Computed values

| formula | symmetry | case | functional | result |
|---|---|---|---|---|
| Mo$_{2}$Ni | Fm$\bar{3}$m, cubic | - | PET-OMat-S (machine-learned potential) | volume 15.8 Å³/atom |
| Mg$_{3}$FeSi$_{2}$O$_{8}$ | Pmc2$_{1}$, orthorhombic | (001) in-plane biaxial strain of +2% | r2SCAN | a 6.137 Å; unit-cell edge length b 4.844 Å; c lattice constant 10.07 Å; theoretical density 3.473 g/cm3; mean nearest-neighbor separation 1.764 Å; smallest first-neighbour distance of magnesium 2.038 Å |